Ru(cyclo[CCHCHCHCHCH])(chd) adsorbed on Ru(0001), chd: 1,3-cyclohexadiene by rev-vdW-DF2 → d_min(Ru_ads-Ru_surf) 2.50 Å, minimum bond length from adsorbed-species carbon to surface ruthenium 2.15 Å, maximum Ru-C bond length within the adsorbate 2.22 Å, d_max(C-C) within the adsorbate 1.54 Å